DFT results

Formula  Space group  System  Method  Remark  Result
neutral Zn atom interacting with a neutral In atom in vacuum  -  lowest state found, impact parameter b = 0, vs. Ecm  scalar-relativistic LDA  not checked against measurements  minimum interatomic separation R_min in a collision at 1 eV 2.038 Å; minimum interatomic separation R_min in a collision at 3 eV 1.870 Å; minimum interatomic separation R_min in a collision at 10 eV 1.623 Å; minimum interatomic separation R_min in a collision at 30 eV 1.375 Å; minimum interatomic separation R_min in a collision at 100 eV 1.108 Å; minimum interatomic separation R_min in a collision at 300 eV 0.870 Å
tetragonal (P42/nmc) Hf0.5Zr0.5O2 with La on 6.25% of the cation sites and compensating vacancies on 1.56% of the O sites  -  clamped to the polar phase's (111) plane at +3% biaxial strain, in its own lowest orientation, one quasi-random Hf15Zr15La2O63 cell  r²SCAN  the same calculation in r2SCAN+rVV10 missed its lab check; the tetragonal cell is distorted, and is tetragonal only on average  direction-averaged clamped-strain static permittivity 34.6; clamped out-of-plane static dielectric constant, with the fourfold axis tilted about 55° from the normal 32.7; lowest principal low-frequency permittivity at constant strain, electronic plus ionic 24.8; median principal value of the static relative permittivity tensor, constant strain 34.3; ε_max^S (static, largest principal value) 44.8
gaseous Y(NH2)2  -  name: diamidoyttrium  binary-encounter-Bethe (BEB) theory on Hartree-Fock orbitals with an ωB97M-V threshold  not checked against measurements; Hartree-Fock's electronic state may differ from DFT's  total ionisation cross section σ_ion for 50 eV electrons 10.5 Å²; total ionisation cross section σ_ion for 70 eV electrons 10.7 Å²; total ionisation cross section σ_ion for 100 eV electrons 10.1 Å²; total ionisation cross section σ_ion for 200 eV electrons 7.84 Å²; total ionisation cross section σ_ion for 500 eV electrons 4.55 Å²; total ionisation cross section σ_ion for 1000 eV electrons 2.75 Å²
intermediate in the aqueous cleavage of the Hf-O bond of Hf(OH)3-OY(OH)2(H2O) (a cluster model of doped or mixed HfO2) by HF  -  3 further explicit waters, etchant at 1 mol/L, a path on which the metal first binds the new group; at this point: with the bond whole and a new group other than water on the metal  ωB97M-V/SMD//B3LYP-D4  -  Wiberg bond index of the Hf–O bond to the leaving group 0.43; intrinsic atomic orbital (IAO) charge on the Hf center 1.73 e; IAO partial charge of the leaving oxygen atom -0.83 e; Wiberg bond index of the newly formed Hf–F bond 0.61
initially adsorbate-free monoclinic HfO2(001) (restructured, HBr uptake of 11.4 molecules nm⁻²)  -  cell area 1.05 nm²  rev-vdW-DF2//r2SCAN+rVV10  a rebuilt layer, which a real surface needn't reach  vacuum potential energy step change from the unmodified surface, relative to the deep-slab potential 0.48 eV
4H-silicon carbide  P63mc  Fe interstitial defect, spin state with total moment 1 μB for defect charge -1 and 0 μB for defect charge -2  DD-r2SCAN  -  (-1/-2) defect level above the top of the valence band 3.09 eV; (-1/-2) defect level below the bottom of the conduction band 0.41 eV
InGaZnO4 (amorphous, quench rate = 3 K/ps)  -  Zn atom (bonded to 4 O; 3.81 Å from the defect) at interstitial H (charge -1; as a hydroxyl; nearest metals Ga at 2.4 Å, Zn at 2.5 Å, Ga at 2.5 Å, Zn at 2.7 Å and Zn at 2.8 Å)  r²SCAN  not checked against measurements; a learned potential made the glass; it may ionize in a larger cell; metals trap two of the electrons, and in HSE06 such forms are almost never as stable as charge +1; includes a lasting rearrangement of the glass; without the cell's charged background, about 0.2 eV higher per unit of positive charge; with the core hole its sign may differ  ΔEB(Zn 1s, initial state) with respect to the pristine-film Zn average -0.10 eV; initial-state Zn 1s core-level shift (CLS) from the same atom's binding energy in the pristine structure -0.07 eV
amorphous InGaZnO_x (In/Ga/Zn molar ratio 4/1/1)  -  In atom (bonded to 5 O at 2.04 to 2.22 Å), pristine, quenched model 3  HSE06 on r2SCAN geometries  such values missed their lab check, which had only other elements; a learned potential made the glass  ¹¹⁵In quadrupolar coupling constant C_Q -321 MHz
Mn5 cluster adsorbed on the bare TiN(111) surface with Ti termination  -  unreacted on the surface  r2SCAN+rVV10  this method missed its lab check; the slab's magnetism may be an artefact  energy of the heaped or upright form less the flat-lying form 0.96 eV
the reaction AlH2* + CuCl* → AlH2Cl* + Cu* on Al-terminated θ-CuAl2(001)  -  -  rev-vdW-DF2  the saddle is only one stage's, and another may be higher; DFT didn't follow the whole path  r(Cu···Cl) of the scissile bond in the transition structure 2.16 Å; TS Al···Cl distance (bond formation) 3.28 Å; ν‡ (magnitude of the imaginary frequency, fixed slab) 54 cm-1; Bader charge on the adsorbate in the transition state (net) -1.54 e; ΔZPE‡ (forward) 0.00 eV
diamond cubic silicon  Fd-3m  As interstitial defect, charge 0, spin 1/2, about Cs symmetry, nucleus: Si with 1 As at 2.27 Å and 3 Si at 2.28 to 2.37 Å, 2.27 Å from the atom with the most spin  HSE  the isotropic part lacks core polarization  ²⁹Si Fermi contact term 3.86 MHz; A_dip(²⁹Si) (A∥ = A_iso + 2A_dip) -10.5 MHz
β-silicon nitride  -  substitutional P impurity at the Si site neighboring a substitutional P impurity at the Si site, q = -1, S = 1/2, approximately C1 symmetry  HSE  this charge is never the stable one  spin population summed over all N atoms 0.32 electrons; spin population summed over all P atoms 0.58 electrons; spin population summed over all Si atoms 0.11 electrons
O-site vacancy in amorphous quaternary In–Ga–Zn–O, In:Ga:Zn = 2:3:1  -  174-atom cell, configuration 5  r²SCAN  a learned potential made the glass; not checked against measurements  mean relative energy of all O-site configurations, each locally relaxed only, vs. the lowest-energy structure found, charge +2 1.79 eV; site-to-site standard deviation of the energy across all O sites, charge state +2, local relaxation only 0.89 eV
the gas-phase reaction MoOF4 + Si(OOH)(OSiH3)3 → Mo(OOSi(OSiH3)3)(OH)F4  -  second reactant: a molecular model of a hydroperoxide; surface modeled: silica  transition-state theory with Eckart tunneling on ωB97M-V//ωB97X-D3(BJ)  not checked against measurements; another of the model's groups binds in the highest saddle, which may lie too low  common logarithm of the limiting high-pressure reaction probability per collision at 100 °C -19.2; common logarithm of the limiting high-pressure reaction probability per collision at 200 °C -16.8; common logarithm of the limiting high-pressure reaction probability per collision at 300 °C -15.2; common logarithm of the limiting high-pressure reaction probability per collision at 400 °C -14.0
molybdenum disilicide  I4/mmm  substitutional Ag impurity at the Si site, chemical-potential range limited by precipitation of the pure elements or by vacancies forming spontaneously, without other compounds as competing phases  RPBE on r2SCAN geometries  not checked against measurements; may not be converged with the cell's size  heat of solution of bulk silver at the Mo-rich limit 2.09 eV; heat of solution of bulk silver at the Si-rich limit 2.78 eV
hexagonal La2O3  P-3m1  Ni on La's site, in its lowest form at each charge  r²SCAN  the supercell may bias an open shell's anisotropy; not checked against measurements  lowest principal value of the force dipole tensor at defect charge q = -1, Fermi level at the top of the valence band (positive when it dilates the crystal) -6.1 eV; middle eigenvalue of the elastic dipole tensor, charge state -1, EF at the valence band maximum (positive for lattice expansion) -4.4 eV; largest eigenvalue of the defect force-dipole tensor at charge -1, with the Fermi level at the valence band edge (positive when the defect expands the lattice) -0.8 eV
gas-phase reaction Ta(SiMe3)F4 → TaF4 + SiMe3  -  -  a collision-limit estimate on ωB97M-V//PBE0-D3(BJ)  not checked against measurements  common logarithm of an upper bound on the high-pressure-limit rate constant in s⁻¹ at 200 °C -8.2; common logarithm of an upper bound on the high-pressure-limit rate constant in s⁻¹ at 300 °C -3.5; common logarithm of an upper bound on the high-pressure-limit rate constant in s⁻¹ at 400 °C -0.2
the second transition state in the aqueous oxidation of the Si-Si bond of SiH2(OH)-Si(SiH3)3 (a cluster model of silicon) by HO2⁻  -  3 further explicit waters, etchant at 1 mol/L, multistep oxidation; at this point: Si-O forms, Si-Si breaks and O-O breaks  B3LYP-D4/C-PCM  -  distance between the central Si and the leaving Si 2.573 Å; magnitude of the imaginary wavenumber 239 cm-1
neutral Xe atom interacting with a neutral Cs atom in vacuum  -  lowest state found, E(AB) − E(A) − E(B)  scalar-relativistic Hartree-Fock  not checked against measurements  interaction energy ΔE_int at 1.4 Å 100.2 eV; interaction energy ΔE_int at 1.5 Å 75.20 eV; interaction energy ΔE_int at 1.6 Å 57.36 eV; interaction energy ΔE_int at 1.8 Å 33.37 eV; interaction energy ΔE_int at 2 Å 19.26 eV; interaction energy ΔE_int at 2.2 Å 11.20 eV
neutral V atom interacting with a neutral I atom in vacuum  -  lowest state found, E(AB) − E(A) − E(B)  scalar-relativistic ωB97M-V  not checked against measurements  interaction energy ΔE_int at 2.2 Å -2.132 eV
asymmetric 48.2° grain boundary (5 -7 1)/(-1 -1 1) (Σ15) in L12 Al3Lu  -  -  LAK + Landauer transport  the same calculation in r2SCAN missed its lab check on pure metals' clean boundaries; a form of nearly equal energy has another resistance  RA 1.99 fΩ m²; mean electron reflection probability for incidence from the (5 -7 1) grain 53.2 %; mean electron reflection probability for incidence from the (-1 -1 1) grain 51.3 %; ballistic Landauer conductance per unit area 0.2629 ×10¹⁵ S/m²
amorphous InGaZnO_x (In/Ga/Zn molar ratio 1/3/6)  -  O atom (bonded to 2 Ga and 1 Zn; 2.77 Å from the defect) at interstitial H (charge +1; as a hydroxyl; nearest metals Ga at 2.3 Å, Zn at 2.5 Å, In at 2.6 Å, In at 2.9 Å and Ga at 2.9 Å)  r²SCAN  not checked against measurements; a learned potential made the glass; without the cell's charged background, about 0.2 eV higher per unit of positive charge; with the core hole its sign may differ  ΔEB(O 1s, initial state) with respect to the pristine-film O average -0.35 eV; initial-state O 1s core-level shift (CLS) from the same atom's binding energy in the pristine structure 0.11 eV
amorphous Al2O3 with 7.2 OH per nm²  -  O atom (bonded to C, and to Al of the surface) of intact adsorbed HCHO, coverage 0.90 per nm²  r2SCAN on r2SCAN+rVV10 geometries  one small patch, and a learned potential made the glass; the surface is metastable, as it has a lower form; at best metastable, as a reacted form is lower  net Bader charge of the oxygen atom in the ground state -1.21 e
zinc-blende gallium antimonide  -  substitutional C impurity at the Sb site, defect charge -1, concentration 1e20 cm⁻³, carrier-phonon scattering not included  HSE06 (partly with r2SCAN force constants) + T-matrix and Boltzmann transport  the same calculation in r2SCAN missed its lab check on dopants that give free carriers; the defect's scattering is probably a little low  drop in κ_lat at T = 300 K 40 %; thermal resistivity increment ΔW (300 K) 16 m K/kW